DFT results

We ran RPBE on rescaled rev-vdW-DF2 geometries on Pd in place of one Ta atom 2.2 Å below the Ta(110) surface (remark: the same calculation in rev-vdW-DF2 missed its lab check on pure metals) and found that its ΔE$_{sub}$ (Pd from Pd(s), Ta to Ta(s)) is -0.20 eV and its solute segregation energy (zero at the corresponding site 4.6 Å deep, negative where this site is more stable) is 0.52 eV.
When the Nb$_{Hf}$–S$_{O}$ center in monoclinic HfO$_{2}$ (P2$_{1}$/c, No. 14) (charge -1, spin 1, on the O site with 3 Hf at a mean 2.08 Å, about C1 symmetry, nucleus: Hf with 6 O at 2.04 to 2.34 Å and 1 S at 2.37 Å, 4.41 Å from the atom with the most spin) is calculated with DD-PBE0 on HSE06 geometries, the local spin population from Voronoi analysis is 0.020 electrons.
When a C atom (bonded to N and 3 C; C-N 1.44 Å, C-C 1.53 to 1.54 Å) of intact adsorbed Mo(NtBu)2(NMe2)2 on am-Al$_{2}$O$_{3}$ with a surface OH concentration of 7.2 per nm² (at a coverage of 0.45/nm²) is calculated with r2SCAN+rVV10 (remark: one small patch, and a learned potential made the glass; the surface is metastable, as it has a lower form; at best metastable, as a reacted form is lower; a bond of the surface opens), the height above the topmost non-hydrogen atom of the adsorbate-free surface is 3.8 Å.
When MoSSe bilayer sliding from AbA BcB to AbA CaC stacking, lower layer S-Mo-Se and upper layer Se-Mo-S from the bottom (biaxial strain of -4%, stacking sequence read from the bottom up, capital letters denote anions) is calculated with DFT (LDA) (remark: not checked against measurements; the LDA lacks long-range dispersion), the interlayer binding energy is 11.71 meV/Å².